Calculated properties

Mo3WSe2Te6 (Pmm2) | PBE (remark: doubtful: it includes the strain energy of another functional's geometry) | formation energy -0.24 eV per atom
C40 NbSi2 (P6222) | PET-MAD-S 1.6 (machine-learned potential) | formation energy -0.53 eV per atom; vs observed: formation enthalpy -32.1 kcal/mol (298 K)